Calculated properties

trigonal Dy2GeBr2 (P-3m1) by r2SCAN+rVV10 => energy separation between the two highest valence bands 0.00 eV